r²SCAN gives Y3O (R-3c) a heat of formation of -1.51 eV per atom.
r2SCAN0 gives Ba16RhZr7O32 (P4/mmm) a crystallographic density D_x of 6.20 g cm⁻³ and an energy relative to competing phases of -3 meV/atom.
r2SCAN+rVV10 predicts that the (110) surface of Cu2HgSiSeS3 (Cm) (remark: about 0.4 eV more on a face of like energy; a learned potential puts a cut that couldn't be used 0.12 J/m² lower) has an EA (semi-local DFT) of 4.41 eV and a semilocal ionization energy of 5.02 eV.
r²SCAN gives tetragonal RuAuBe2 (P4/mmm) an atomic volume of 11.7 A^3/atom.